First-principles data

| Compound | Symmetry | Case | Method | Typical nearest-neighbor distance d(Zr–Zr) [angstrom] | Typical distance d(Zr–Rh) to the closest Rh atom [angstrom] | Typical nearest-neighbor distance d(Rh–Rh) [angstrom] |
|---|---|---|---|---|---|---|
| Rh (metallic rhodium) | Fm-3m, No. 225 | Zr randomly substituted for Rh, 12.0 defects per 100 lattice sites | PBEsol | 3.01 | 2.64 | 2.65 |